Formula, System, Theory, Remark, Core-level Hf 4f binding-energy shift (relative to the same atom without the defect) [eV]
orthorhombic Hf0.5Zr0.5O2(100) on amorphous SiO2, Hf atom (bonded to 6 O at 2.05 to 2.10 Å; 2.2 Å from the defect's centre; 4.1 Å into the orthorhombic Hf0.5Zr0.5O2 from the interface) at an O vacancy (charge +2; 5.7 Å into the orthorhombic Hf0.5Zr0.5O2 from the interface) in a stack, r2SCAN ΔSCF on HSE06 geometries, atoms' shifts narrowly missed their lab check; one small model of the interface; the alloy is an ordered stand-in; atoms move off their sites; the defect has rebonded away from its first site; the frozen core made Hf's shifts 21% too large in test molecules, 0.42